Relaxed structures from a DFT study of Bi on Se's site in Ge4SeS3 (P-1)

They can include metastable forms and reference structures, such as a clean host or a free molecule. Learned potentials proposed many of the starting structures, and made any amorphous part.

A periodic cell (BiGe32S24Se7, charge -1), relaxed in r2SCAN+rVV10 with forces of up to 0.16 eV/Å left:
64
Lattice="2.3529 -11.3034 -0.0003 -11.5463 -0.0593 -0.0006 -3.515 2.8268 -10.6645" pbc="T T T"
Ge -1.063 -7.426 -9.47
Ge -6.815 -7.455 -9.428
Ge -10.266 -4.637 -9.387
Ge -4.479 -4.631 -9.379
Ge -8.041 -1.771 -9.449
Ge -2.231 -1.771 -9.447
Ge -11.497 1.021 -9.368
Ge -5.728 1.026 -9.394
S -3.467 -7.855 -9.174
S -12.649 -5.038 -9.153
S -9.19 -7.861 -9.102
S -6.869 -5.026 -9.089
S -10.4 -2.212 -9.091
S -4.601 -2.22 -9.095
S -13.886 0.576 -9.073
S -8.125 0.647 -9.085
S -3.909 -5.07 -7.028
S -9.698 -5.021 -7.024
Se -7.525 -2.148 -6.958
Se -1.735 -2.149 -6.958
S -10.977 0.628 -7.014
S -5.226 0.598 -7.031
Se -6.338 -7.78 -6.93
Ge -3.773 -7.478 -6.803
Ge -1.546 -4.68 -6.78
Bi -0.637 -7.712 -6.716
Ge -9.448 -7.419 -6.72
Ge -7.363 -4.654 -6.729
Ge -10.801 -1.779 -6.719
Ge -5.036 -1.762 -6.734
Ge -2.844 0.857 -6.696
Ge -8.598 1.008 -6.71
Ge -9.941 -9.536 -3.983
Ge -4.141 -9.515 -3.955
Ge -7.707 -6.752 -3.972
Ge -1.878 -6.784 -4.021
Ge -11.108 -3.88 -3.955
Ge -5.3 -3.873 -3.964
Ge -3.098 -1.106 -3.977
Ge -8.884 -1.101 -3.948
S -7.57 -9.154 -3.659
Se -10.946 -6.391 -3.69
Se -5.186 -6.386 -3.73
S -8.728 -3.498 -3.662
S -2.934 -3.513 -3.652
Se -12.14 -0.756 -3.728
Se -6.373 -0.737 -3.726
S -1.773 -9.186 -3.609
S -4.634 -9.164 -1.592
S 1.139 -9.12 -1.615
S -8.09 -6.318 -1.585
S -2.303 -6.326 -1.578
S -5.802 -3.518 -1.592
S -0.02 -3.488 -1.589
S -9.283 -0.662 -1.573
S -3.486 -0.683 -1.583
Ge -1.231 -9.558 -1.264
Ge -7.038 -9.548 -1.288
Ge -8.197 -3.91 -1.301
Ge -2.407 -3.92 -1.289
Ge -10.465 -6.766 -1.201
Ge -4.664 -6.745 -1.238
Ge -11.65 -1.103 -1.206
Ge -5.851 -1.102 -1.23

A periodic cell (BiGe32S24Se7, charge +1), relaxed in r2SCAN+rVV10 with forces of up to 0.12 eV/Å left:
64
Lattice="2.3529 -11.3034 -0.0003 -11.5463 -0.0593 -0.0006 -3.515 2.8268 -10.6645" pbc="T T T"
Ge -1.29 -7.246 -9.94
Ge -6.859 -7.423 -9.367
Ge -10.271 -4.614 -9.382
Ge -4.529 -4.598 -9.37
Ge -8.028 -1.778 -9.422
Ge -2.207 -1.785 -9.355
Ge -5.705 0.993 -9.396
Ge -11.43 0.991 -9.253
S -3.541 -7.848 -9.24
S -12.724 -4.952 -9.22
S -10.393 -2.208 -9.055
S -8.085 0.636 -9.056
S -6.906 -5.02 -9.031
S -4.588 -2.205 -9.039
S -13.815 0.572 -8.967
S -9.245 -7.894 -8.934
Bi -0.554 -7.759 -7.193
S -3.929 -5.066 -7.011
S -9.743 -4.967 -6.984
S -5.222 0.614 -7.017
Se -6.225 -7.801 -6.883
Ge -3.697 -7.433 -6.901
Ge -1.572 -4.767 -6.867
Se -7.526 -2.135 -6.918
S -10.902 0.592 -6.922
Se -1.697 -2.23 -6.849
Ge -7.395 -4.628 -6.653
Ge -10.736 -1.831 -6.659
Ge -5.046 -1.754 -6.669
Ge -8.51 0.967 -6.669
Ge -2.858 0.848 -6.607
Ge -9.455 -7.318 -6.542
Ge -9.92 -9.555 -3.965
Ge -4.191 -9.521 -3.966
Ge -7.711 -6.739 -3.878
Ge -1.998 -6.675 -3.862
Ge -11.089 -3.865 -3.938
Ge -5.296 -3.873 -3.916
Ge -8.846 -1.136 -3.949
Ge -3.096 -1.115 -3.94
S -1.821 -9.101 -3.672
Se -10.991 -6.399 -3.741
Se -5.18 -6.396 -3.69
Se -12.127 -0.764 -3.707
Se -6.345 -0.733 -3.716
S -7.581 -9.157 -3.596
S -8.714 -3.529 -3.624
S -2.923 -3.514 -3.601
S -4.654 -9.19 -1.573
S 1.06 -9.09 -1.584
S -5.793 -3.531 -1.553
S -9.248 -0.704 -1.564
S -3.492 -0.656 -1.571
S -8.119 -6.334 -1.52
S -2.318 -6.319 -1.504
S -0.005 -3.48 -1.544
Ge -7.018 -9.612 -1.276
Ge -1.341 -9.549 -1.316
Ge -8.188 -3.906 -1.253
Ge -4.714 -6.763 -1.198
Ge 1.03 -6.652 -1.245
Ge -2.407 -3.883 -1.247
Ge -11.607 -1.133 -1.244
Ge -5.859 -1.113 -1.213

A periodic cell (BiGe32S24Se7, charge +1, atomic moments summing to 1.4 μB), relaxed in r2SCAN+rVV10:
64
Lattice="2.3529 -11.3034 -0.0003 -11.5463 -0.0593 -0.0006 -3.515 2.8268 -10.6645" pbc="T T T"
Ge -1.178 -7.38 -9.638
Ge -2.255 -1.793 -9.461
Ge -6.834 -7.434 -9.426
Ge -10.273 -4.645 -9.389
Ge -4.538 -4.613 -9.425
Ge -8.039 -1.785 -9.444
Ge -5.718 0.998 -9.419
Ge -11.428 1.002 -9.34
S -3.492 -7.87 -9.185
S -12.697 -5.014 -9.171
S -6.904 -5.021 -9.081
S -10.403 -2.228 -9.08
S -4.629 -2.207 -9.098
S -13.843 0.57 -9.085
S -8.093 0.635 -9.075
S -9.201 -7.883 -9.035
S -9.705 -5.027 -7.002
S -3.971 -5.045 -7.045
S -10.926 0.597 -6.99
S -5.184 0.569 -7.026
Se -6.299 -7.797 -6.924
Se -7.528 -2.149 -6.943
Se -1.75 -2.134 -6.934
Bi -0.575 -7.666 -6.83
Ge -3.779 -7.438 -6.815
Ge -1.64 -4.666 -6.82
Ge -2.869 0.864 -6.787
Ge -9.37 -7.382 -6.653
Ge -7.362 -4.648 -6.704
Ge -10.771 -1.81 -6.705
Ge -5.04 -1.821 -6.726
Ge -8.549 0.979 -6.694
Ge -4.157 -9.512 -3.961
Ge -11.083 -3.894 -3.958
Ge -5.318 -3.861 -3.962
Ge -8.858 -1.144 -3.966
Ge -3.082 -1.076 -3.975
Ge -9.915 -9.539 -3.944
Ge -7.694 -6.761 -3.916
Ge -1.942 -6.698 -3.876
Se -10.962 -6.413 -3.691
Se -5.173 -6.383 -3.735
S -2.944 -3.476 -3.676
Se -12.124 -0.76 -3.727
Se -6.354 -0.731 -3.735
S -7.548 -9.169 -3.622
S -1.784 -9.112 -3.64
S -8.711 -3.54 -3.648
S -4.644 -9.173 -1.589
S 1.136 -9.132 -1.575
S -5.79 -3.518 -1.588
S -0.024 -3.478 -1.579
S -9.253 -0.711 -1.588
S -3.489 -0.655 -1.609
S -8.067 -6.349 -1.544
S -2.323 -6.289 -1.523
Ge -7.014 -9.608 -1.288
Ge -1.254 -9.549 -1.293
Ge -8.176 -3.924 -1.286
Ge -2.428 -3.858 -1.307
Ge -11.62 -1.127 -1.25
Ge -10.447 -6.768 -1.205
Ge -4.706 -6.744 -1.237
Ge -5.86 -1.101 -1.244

A periodic cell (BiGe32S24Se7, charge +3), relaxed in r2SCAN+rVV10 with forces of up to 0.15 eV/Å left:
64
Lattice="2.3529 -11.3034 -0.0003 -11.5463 -0.0593 -0.0006 -3.515 2.8268 -10.6645" pbc="T T T"
Ge -12.749 -7.307 -10.202
Ge -6.888 -7.407 -9.534
Ge -4.554 -4.673 -9.361
Ge -10.322 -4.624 -9.399
Ge -2.207 -1.836 -9.434
Ge -8.008 -1.717 -9.422
Ge -11.411 0.939 -9.407
Ge -5.54 0.967 -9.29
S -9.242 -7.904 -9.226
S -6.959 -4.973 -9.173
S -12.711 -5.017 -9.111
S -4.591 -2.255 -9.111
S -10.386 -2.216 -9.094
S -13.808 0.56 -9.102
S -7.99 0.701 -9.064
S -2.99 -7.957 -8.733
S -9.723 -5.095 -7.044
S -10.892 0.564 -7.043
Se -6.624 -7.761 -6.933
Ge -9.559 -7.447 -6.922
S -4.081 -4.925 -6.891
Se -7.496 -2.147 -6.945
Se -1.743 -2.105 -6.904
S -5.029 0.472 -6.934
Bi -0.957 -7.802 -6.844
Ge -7.386 -4.653 -6.777
Ge -2.698 0.722 -6.771
Ge -1.72 -4.679 -6.725
Ge -4.987 -1.929 -6.738
Ge -10.75 -1.825 -6.723
Ge -8.561 1.015 -6.72
Ge -4.295 -7.166 -6.03
Ge -9.847 -9.593 -3.963
Ge -7.788 -6.774 -3.977
Ge -11.102 -3.879 -3.989
Ge -5.309 -3.766 -3.995
Ge -8.849 -1.108 -4.004
Ge -4.097 -9.517 -3.92
Ge -3.068 -1.061 -3.949
Ge -1.994 -6.677 -3.796
Se -11.021 -6.436 -3.78
S -7.517 -9.182 -3.675
Se -5.264 -6.323 -3.703
S -8.733 -3.512 -3.688
Se -12.094 -0.784 -3.745
Se -6.335 -0.707 -3.718
S -1.735 -9.099 -3.635
S -2.943 -3.451 -3.63
S -4.553 -9.186 -1.556
S -8.111 -6.309 -1.623
S -5.796 -3.506 -1.626
S -0.008 -3.508 -1.592
S -9.229 -0.697 -1.624
S -3.459 -0.636 -1.576
S 1.137 -9.12 -1.513
S -2.289 -6.277 -1.447
Ge -6.952 -9.588 -1.342
Ge -1.284 -9.571 -1.287
Ge -8.19 -3.872 -1.337
Ge -11.568 -1.171 -1.288
Ge -10.463 -6.67 -1.249
Ge -2.415 -3.833 -1.249
Ge -5.835 -1.106 -1.234
Ge -4.613 -6.79 -1.061

A periodic cell (BiGe32S24Se7, charge +3, atomic moments summing to 1.4 μB), relaxed in r2SCAN+rVV10:
64
Lattice="2.3529 -11.3034 -0.0003 -11.5463 -0.0593 -0.0006 -3.515 2.8268 -10.6645" pbc="T T T"
Ge -12.77 -7.213 -10.19
Ge -6.911 -7.385 -9.557
Ge -2.233 -1.798 -9.454
Ge -10.305 -4.573 -9.399
Ge -4.575 -4.641 -9.415
Ge -7.975 -1.715 -9.397
Ge -11.412 0.966 -9.387
S -9.277 -7.879 -9.199
S -6.995 -4.958 -9.174
S -12.725 -4.929 -9.187
Ge -5.475 0.945 -9.245
S -10.364 -2.177 -9.076
S -4.616 -2.231 -9.094
S -13.814 0.588 -9.078
S -7.937 0.692 -9.033
S -2.95 -7.945 -8.679
Se -6.564 -7.756 -6.98
S -9.767 -5.06 -7.038
S -4.081 -4.938 -6.978
S -10.887 0.602 -7.016
Ge -9.581 -7.414 -6.887
Se -7.497 -2.141 -6.919
Se -1.747 -2.117 -6.918
S -5.009 0.433 -6.901
Bi -0.979 -7.804 -6.751
Ge -1.706 -4.691 -6.82
Ge -7.415 -4.646 -6.75
Ge -4.974 -1.969 -6.696
Ge -10.746 -1.798 -6.706
Ge -2.674 0.705 -6.732
Ge -8.532 1.027 -6.699
Ge -4.271 -7.165 -6.088
Ge -9.844 -9.589 -3.989
Ge -7.764 -6.779 -3.981
Ge -11.106 -3.867 -4.003
Ge -5.31 -3.824 -3.98
Ge -8.836 -1.129 -4.013
Ge -4.132 -9.542 -3.936
Ge -3.067 -1.108 -3.939
Ge -2.023 -6.683 -3.768
Se -11.044 -6.422 -3.782
S -7.515 -9.184 -3.674
Se -5.242 -6.361 -3.719
S -8.722 -3.533 -3.701
Se -12.096 -0.784 -3.749
Se -6.33 -0.735 -3.729
S -1.765 -9.11 -3.625
S -2.931 -3.505 -3.643
S -4.557 -9.212 -1.553
S 1.11 -9.107 -1.562
S -8.126 -6.324 -1.643
S -5.792 -3.522 -1.618
S -0.003 -3.487 -1.602
S -9.222 -0.717 -1.63
S -3.459 -0.662 -1.577
S -2.278 -6.305 -1.43
Ge -6.951 -9.616 -1.346
Ge -1.296 -9.587 -1.309
Ge -10.492 -6.689 -1.285
Ge -8.194 -3.892 -1.348
Ge -2.41 -3.839 -1.265
Ge -11.571 -1.149 -1.3
Ge -5.836 -1.122 -1.238
Ge -4.608 -6.819 -1.003

A periodic cell (BiGe32S24Se7, atomic moments summing to 0.7 μB), relaxed in r2SCAN+rVV10:
64
Lattice="2.3529 -11.3034 -0.0003 -11.5463 -0.0593 -0.0006 -3.515 2.8268 -10.6645" pbc="T T T"
Ge -1.157 -7.346 -9.667
Ge -8.039 -1.776 -9.458
Ge -6.824 -7.444 -9.428
Ge -10.256 -4.632 -9.398
Ge -4.493 -4.621 -9.397
Ge -2.225 -1.768 -9.424
Ge -5.724 1.009 -9.42
Ge -11.478 1.014 -9.339
S -3.49 -7.851 -9.216
S -12.674 -4.997 -9.199
S -6.874 -5.024 -9.086
S -10.398 -2.215 -9.094
S -4.6 -2.218 -9.091
S -8.111 0.64 -9.097
S -9.195 -7.868 -9.043
S -13.866 0.582 -9.039
S -3.913 -5.068 -7.041
S -9.705 -5.001 -7.021
Se -7.529 -2.146 -6.961
S -10.939 0.612 -6.998
S -5.232 0.6 -7.05
Se -6.285 -7.795 -6.934
Bi -0.59 -7.741 -6.94
Ge -3.74 -7.458 -6.852
Se -1.724 -2.172 -6.929
Ge -1.554 -4.709 -6.831
Ge -9.415 -7.373 -6.657
Ge -7.364 -4.641 -6.718
Ge -10.776 -1.798 -6.711
Ge -5.047 -1.763 -6.727
Ge -2.863 0.83 -6.667
Ge -8.556 0.985 -6.714
Ge -9.927 -9.544 -3.991
Ge -4.155 -9.522 -3.984
Ge -11.097 -3.879 -3.971
Ge -5.294 -3.879 -3.966
Ge -8.869 -1.121 -3.969
Ge -3.09 -1.117 -3.98
Ge -7.696 -6.753 -3.946
Ge -1.936 -6.729 -3.924
S -7.565 -9.159 -3.651
S -1.785 -9.143 -3.669
Se -10.959 -6.405 -3.741
Se -5.172 -6.397 -3.74
S -8.721 -3.517 -3.664
S -2.923 -3.521 -3.653
Se -12.129 -0.764 -3.742
Se -6.359 -0.739 -3.746
S -4.633 -9.179 -1.608
S 1.12 -9.118 -1.628
S -8.086 -6.332 -1.576
S -2.298 -6.327 -1.557
S -5.794 -3.526 -1.599
S -0.013 -3.489 -1.592
S -9.261 -0.687 -1.59
S -3.479 -0.679 -1.598
Ge -7.021 -9.582 -1.303
Ge -1.258 -9.56 -1.313
Ge -8.188 -3.914 -1.3
Ge -2.403 -3.902 -1.294
Ge -10.471 -6.759 -1.245
Ge -4.682 -6.759 -1.248
Ge -11.629 -1.121 -1.249
Ge -5.85 -1.109 -1.246

A periodic cell (BiGe32S24Se7, charge +2, atomic moments summing to 0.7 μB), relaxed in r2SCAN+rVV10:
64
Lattice="2.3529 -11.3034 -0.0003 -11.5463 -0.0593 -0.0006 -3.515 2.8268 -10.6645" pbc="T T T"
Ge -1.316 -7.362 -10.104
Ge -6.818 -7.403 -9.442
Ge -4.48 -4.537 -9.407
Ge -8.061 -1.805 -9.414
Ge -2.261 -1.824 -9.422
Ge -11.42 0.986 -9.396
Ge -5.773 1.049 -9.438
Ge -10.141 -4.777 -9.275
S -3.559 -7.828 -9.194
S -13.854 0.563 -9.23
S -9.225 -7.886 -9.063
S -6.843 -4.986 -9.082
S -10.412 -2.334 -9.059
S -4.652 -2.134 -9.127
S -8.136 0.629 -9.095
S -12.479 -5.412 -8.793
S -5.176 0.69 -7.078
S -4.049 -4.947 -6.989
S -10.93 0.575 -7.025
Ge -2.861 1.135 -6.992
Se -6.349 -7.784 -6.927
Bi -0.587 -7.294 -6.86
S -9.51 -5.087 -6.938
Se -7.517 -2.128 -6.932
Se -1.811 -1.945 -6.884
Ge -3.777 -7.348 -6.829
Ge -5.028 -1.695 -6.751
Ge -9.289 -7.448 -6.692
Ge -7.178 -4.623 -6.684
Ge -10.794 -1.825 -6.71
Ge -8.564 0.973 -6.721
Ge -1.946 -4.333 -6.059
Ge -9.856 -9.627 -3.97
Ge -4.18 -9.529 -3.985
Ge -11.022 -3.971 -3.991
Ge -5.393 -3.89 -3.994
Ge -8.837 -1.194 -3.999
Ge -3.091 -1.028 -4.011
Ge -7.694 -6.837 -3.897
Ge -1.999 -6.706 -3.803
Se -6.34 -0.747 -3.765
S -1.798 -9.103 -3.69
Se -10.993 -6.495 -3.718
Se -5.186 -6.409 -3.728
S -8.665 -3.603 -3.668
S -2.966 -3.472 -3.746
Se -12.104 -0.825 -3.746
S -7.513 -9.248 -3.633
S -4.617 -9.202 -1.593
S 0.022 -3.594 -1.618
S -5.777 -3.544 -1.614
S -9.217 -0.784 -1.612
S -3.49 -0.665 -1.632
S 1.131 -9.156 -1.547
S -8.086 -6.413 -1.538
S -2.324 -6.328 -1.466
Ge -6.972 -9.683 -1.308
Ge -1.314 -9.575 -1.325
Ge -8.154 -3.974 -1.294
Ge -2.358 -3.912 -1.268
Ge -11.578 -1.239 -1.284
Ge -5.864 -1.127 -1.27
Ge -10.467 -6.758 -1.224
Ge -4.743 -6.772 -1.212

A periodic cell (BiGe32S24Se7, charge +2, atomic moments summing to 0.7 μB), relaxed in r2SCAN+rVV10 with forces of up to 0.14 eV/Å left:
64
Lattice="2.3529 -11.3034 -0.0003 -11.5463 -0.0593 -0.0006 -3.515 2.8268 -10.6645" pbc="T T T"
Ge -12.757 -7.26 -10.204
Ge -6.784 -7.437 -9.434
Ge -10.328 -4.588 -9.422
Ge -2.24 -1.788 -9.407
Ge -8.032 -1.725 -9.43
Ge -11.457 0.958 -9.371
Ge -4.513 -4.689 -9.333
Ge -5.594 0.978 -9.328
S -9.171 -7.888 -9.204
S -12.732 -4.946 -9.179
S -6.921 -5.012 -9.134
S -4.6 -2.275 -9.098
S -10.408 -2.19 -9.101
S -13.869 0.616 -9.059
S -8.038 0.692 -9.066
S -3.034 -7.936 -8.801
S -9.764 -5.041 -7.065
Bi -0.961 -7.791 -6.956
Ge -9.707 -7.398 -6.957
Se -7.536 -2.163 -6.957
S -5.149 0.457 -6.984
S -10.927 0.592 -7.013
Se -6.519 -7.784 -6.897
S -4.039 -4.944 -6.91
Se -1.752 -2.124 -6.885
Ge -7.414 -4.666 -6.755
Ge -1.667 -4.682 -6.792
Ge -5.024 -1.916 -6.715
Ge -10.773 -1.806 -6.724
Ge -2.829 0.776 -6.712
Ge -8.563 0.987 -6.705
Ge -4.193 -7.199 -6.046
Ge -9.831 -9.58 -3.995
Ge -7.754 -6.78 -3.992
Ge -11.097 -3.871 -3.978
Ge -5.31 -3.786 -3.971
Ge -8.836 -1.113 -3.996
Ge -4.085 -9.537 -3.925
Ge -3.064 -1.074 -3.925
Ge -1.96 -6.714 -3.798
Se -10.986 -6.427 -3.769
Se -12.081 -0.772 -3.752
S -7.503 -9.188 -3.677
Se -5.218 -6.346 -3.713
S -8.723 -3.514 -3.688
Se -6.317 -0.732 -3.728
S -1.727 -9.13 -3.627
S -2.935 -3.472 -3.629
S -4.533 -9.203 -1.553
S -8.083 -6.322 -1.63
S -5.79 -3.529 -1.595
S -0.01 -3.487 -1.582
S -9.212 -0.694 -1.609
S 1.146 -9.106 -1.544
S -2.276 -6.301 -1.462
S -3.444 -0.663 -1.542
Ge -6.931 -9.586 -1.338
Ge -1.291 -9.576 -1.278
Ge -10.442 -6.678 -1.251
Ge -8.188 -3.89 -1.326
Ge -2.415 -3.848 -1.259
Ge -11.562 -1.145 -1.292
Ge -5.83 -1.121 -1.223
Ge -4.601 -6.815 -1.089

A periodic cell (BiGe32S24Se7, charge +1), relaxed in r2SCAN+rVV10 with forces of up to 0.12 eV/Å left:
64
Lattice="2.3529 -11.3034 -0.0003 -11.5463 -0.0593 -0.0006 -3.515 2.8268 -10.6645" pbc="T T T"
Ge -1.286 -7.462 -10.015
Ge -6.77 -7.437 -9.425
Ge -4.46 -4.574 -9.382
Ge -8.082 -1.812 -9.418
Ge -2.276 -1.781 -9.443
Ge -11.427 0.992 -9.406
Ge -5.77 0.996 -9.439
S -3.515 -7.879 -9.203
Ge -10.142 -4.776 -9.244
S -13.869 0.609 -9.215
S -9.157 -7.891 -9.105
S -6.819 -5.009 -9.069
S -10.429 -2.332 -9.051
S -4.648 -2.172 -9.101
S -8.149 0.625 -9.098
S -12.465 -5.388 -8.739
S -5.183 0.651 -7.082
S -3.968 -5.031 -7.005
S -10.949 0.592 -7.04
Ge -2.846 1.077 -6.952
Se -6.326 -7.778 -6.925
S -9.519 -5.111 -6.928
Se -7.534 -2.137 -6.932
Se -1.831 -1.95 -6.929
Ge -3.699 -7.459 -6.804
Bi -0.556 -7.368 -6.809
Ge -9.297 -7.513 -6.717
Ge -7.2 -4.636 -6.684
Ge -10.827 -1.803 -6.712
Ge -5.043 -1.724 -6.732
Ge -8.578 0.992 -6.723
Ge -1.77 -4.444 -6.385
Ge -4.155 -9.506 -3.989
Ge -11.044 -3.926 -3.99
Ge -5.361 -3.861 -3.971
Ge -8.839 -1.168 -4.011
Ge -3.113 -1.041 -4
Ge -9.871 -9.561 -3.931
Ge -7.705 -6.79 -3.909
Ge -2.001 -6.666 -3.838
Se -12.125 -0.77 -3.751
Se -6.343 -0.731 -3.757
S -1.781 -9.08 -3.681
Se -11.007 -6.445 -3.694
Se -5.198 -6.381 -3.719
S -8.676 -3.572 -3.66
S -2.965 -3.456 -3.699
S -7.518 -9.203 -3.641
S -4.599 -9.183 -1.607
S -5.793 -3.52 -1.586
S -0.022 -3.51 -1.61
S -9.235 -0.743 -1.626
S -3.494 -0.629 -1.624
S 1.157 -9.129 -1.514
S -8.097 -6.376 -1.539
S -2.342 -6.28 -1.487
Ge -6.963 -9.628 -1.311
Ge -1.292 -9.535 -1.311
Ge -8.173 -3.94 -1.287
Ge -2.432 -3.851 -1.304
Ge -11.593 -1.175 -1.31
Ge -5.866 -1.1 -1.253
Ge -4.73 -6.753 -1.212
Ge -10.465 -6.731 -1.201

A periodic cell (BiGe32S24Se7, charge +1), relaxed in r2SCAN+rVV10 with forces of up to 0.12 eV/Å left:
64
Lattice="2.3529 -11.3034 -0.0003 -11.5463 -0.0593 -0.0006 -3.515 2.8268 -10.6645" pbc="T T T"
Ge -1.268 -7.383 -10.048
Ge -6.779 -7.443 -9.42
Ge -8.074 -1.805 -9.42
Ge -2.255 -1.819 -9.414
Ge -11.429 0.978 -9.41
Ge -5.773 1.04 -9.44
Ge -10.148 -4.798 -9.292
Ge -4.433 -4.582 -9.34
S -3.519 -7.841 -9.198
S -13.858 0.57 -9.207
S -9.176 -7.902 -9.117
S -6.806 -5.01 -9.075
S -10.419 -2.341 -9.071
S -4.636 -2.172 -9.106
S -8.149 0.634 -9.104
S -12.471 -5.409 -8.807
S -5.187 0.676 -7.093
S -9.528 -5.113 -6.965
S -10.953 0.571 -7.046
Ge -2.856 1.146 -6.958
Se -6.356 -7.783 -6.922
S -4.01 -5.017 -6.949
Se -7.525 -2.137 -6.943
Se -1.809 -1.982 -6.894
Ge -3.723 -7.447 -6.8
Bi -0.596 -7.291 -6.823
Ge -9.332 -7.51 -6.736
Ge -7.206 -4.645 -6.698
Ge -10.81 -1.829 -6.728
Ge -5.034 -1.699 -6.748
Ge -8.59 0.99 -6.73
Ge -1.915 -4.376 -6.026
Ge -9.863 -9.603 -3.962
Ge -4.169 -9.511 -3.996
Ge -11.027 -3.955 -3.995
Ge -5.409 -3.871 -3.989
Ge -8.844 -1.179 -4.015
Ge -3.102 -1.01 -4.021
Ge -7.706 -6.819 -3.918
Ge -1.993 -6.681 -3.828
Se -12.113 -0.809 -3.754
Se -6.344 -0.735 -3.77
S -1.793 -9.082 -3.685
Se -10.996 -6.474 -3.714
Se -5.201 -6.389 -3.721
S -8.666 -3.588 -3.674
S -2.994 -3.443 -3.721
S -7.514 -9.231 -3.644
S -4.603 -9.19 -1.609
S 0.007 -3.577 -1.622
S -5.796 -3.525 -1.605
S -9.227 -0.768 -1.626
S -3.497 -0.637 -1.639
S 1.144 -9.145 -1.539
S -8.1 -6.398 -1.547
S -2.328 -6.306 -1.483
Ge -6.963 -9.659 -1.31
Ge -1.3 -9.552 -1.308
Ge -8.174 -3.959 -1.292
Ge -2.38 -3.892 -1.269
Ge -11.588 -1.225 -1.286
Ge -5.871 -1.103 -1.266
Ge -4.735 -6.763 -1.212
Ge -10.472 -6.749 -1.213

A periodic cell (BiGe32S24Se7, charge +1), relaxed in r2SCAN+rVV10 with forces of up to 0.14 eV/Å left:
64
Lattice="2.3529 -11.3034 -0.0003 -11.5463 -0.0593 -0.0006 -3.515 2.8268 -10.6645" pbc="T T T"
Ge -12.728 -7.218 -10.057
Ge -6.785 -7.436 -9.436
Ge -10.336 -4.56 -9.427
Ge -2.215 -1.788 -9.431
Ge -8.008 -1.725 -9.421
Ge -11.453 0.976 -9.398
Ge -4.477 -4.705 -9.299
Ge -5.539 0.961 -9.294
S -9.17 -7.871 -9.22
S -12.728 -4.94 -9.151
S -6.917 -5.006 -9.133
S -4.589 -2.295 -9.09
S -10.394 -2.158 -9.104
S -13.842 0.592 -9.074
S -8 0.683 -9.062
S -3.057 -7.941 -8.747
S -9.784 -5.029 -7.089
Ge -9.734 -7.415 -6.964
S -5.097 0.459 -6.973
S -10.929 0.616 -7.034
Se -6.544 -7.762 -6.917
Bi -1.004 -7.775 -6.88
S -4.008 -4.976 -6.897
Se -7.525 -2.149 -6.949
Se -1.748 -2.114 -6.936
Ge -7.439 -4.659 -6.754
Ge -1.605 -4.674 -6.701
Ge -4.998 -1.912 -6.714
Ge -10.787 -1.787 -6.732
Ge -2.746 0.833 -6.699
Ge -8.574 1.012 -6.711
Ge -4.178 -7.245 -6.104
Ge -9.851 -9.567 -4.002
Ge -7.748 -6.769 -3.976
Ge -11.113 -3.866 -4
Ge -5.305 -3.848 -3.97
Ge -8.842 -1.114 -4.004
Ge -4.125 -9.551 -3.934
Ge -3.073 -1.099 -3.948
Ge -1.986 -6.703 -3.841
Se -11.006 -6.41 -3.793
Se -12.095 -0.769 -3.757
S -7.513 -9.181 -3.671
Se -5.226 -6.382 -3.686
S -8.729 -3.515 -3.703
Se -6.325 -0.753 -3.738
S -1.76 -9.131 -3.646
S -2.93 -3.504 -3.622
S -4.534 -9.227 -1.552
S 1.133 -9.097 -1.566
S -8.129 -6.316 -1.625
S -5.798 -3.528 -1.603
S -0.01 -3.48 -1.602
S -9.228 -0.701 -1.619
S -3.45 -0.651 -1.568
S -2.254 -6.324 -1.474
Ge -6.943 -9.6 -1.329
Ge -1.29 -9.552 -1.314
Ge -10.504 -6.694 -1.286
Ge -8.203 -3.891 -1.337
Ge -2.403 -3.871 -1.253
Ge -11.595 -1.136 -1.287
Ge -5.828 -1.12 -1.231
Ge -4.58 -6.836 -1.042

A periodic cell (BiGe32S24Se7, charge +3, atomic moments summing to 1.4 μB), relaxed in r2SCAN+rVV10:
64
Lattice="2.3529 -11.3034 -0.0003 -11.5463 -0.0593 -0.0006 -3.515 2.8268 -10.6645" pbc="T T T"
Ge -1.314 -7.235 -10.041
Ge -6.873 -7.402 -9.394
Ge -10.237 -4.646 -9.374
Ge -4.548 -4.573 -9.419
Ge -7.991 -1.807 -9.404
Ge -2.204 -1.799 -9.37
Ge -5.675 0.975 -9.382
S -3.53 -7.872 -9.216
S -12.696 -4.953 -9.21
Ge -11.399 0.976 -9.235
S -6.911 -5 -9.029
S -10.356 -2.252 -9.044
S -4.591 -2.181 -9.032
S -8.041 0.605 -9.04
S -9.244 -7.905 -8.889
S -13.781 0.554 -8.941
Bi -0.579 -7.712 -7.155
S -3.96 -5.041 -7.037
S -5.141 0.592 -6.967
Se -6.255 -7.81 -6.907
Ge -3.751 -7.4 -6.876
S -9.678 -5.017 -6.942
Ge -1.625 -4.745 -6.866
Se -1.688 -2.223 -6.86
Se -7.487 -2.15 -6.895
S -10.863 0.563 -6.907
Ge -7.328 -4.633 -6.652
Ge -10.71 -1.859 -6.651
Ge -5.01 -1.803 -6.664
Ge -8.483 0.949 -6.654
Ge -2.832 0.845 -6.612
Ge -9.439 -7.317 -6.512
Ge -4.176 -9.517 -3.967
Ge -8.837 -1.148 -3.974
Ge -3.1 -1.07 -3.95
Ge -9.915 -9.57 -3.932
Ge -7.719 -6.79 -3.916
Ge -2.029 -6.656 -3.854
Ge -11.09 -3.877 -3.945
Ge -5.338 -3.844 -3.933
Se -11.034 -6.416 -3.72
Se -5.231 -6.378 -3.731
Se -12.131 -0.775 -3.703
Se -6.346 -0.725 -3.687
S -7.57 -9.176 -3.6
S -1.817 -9.075 -3.647
S -8.72 -3.539 -3.62
S -2.972 -3.466 -3.645
S -4.675 -9.168 -1.571
S -8.15 -6.325 -1.598
S -5.806 -3.512 -1.57
S -0.036 -3.48 -1.555
S -9.246 -0.725 -1.588
S -3.503 -0.628 -1.597
S 1.071 -9.088 -1.536
S -2.381 -6.28 -1.502
Ge -7.011 -9.641 -1.288
Ge -1.35 -9.536 -1.297
Ge -8.19 -3.892 -1.264
Ge -2.454 -3.844 -1.27
Ge -11.597 -1.146 -1.261
Ge -4.773 -6.738 -1.213
Ge 1.026 -6.628 -1.233
Ge -5.864 -1.101 -1.199
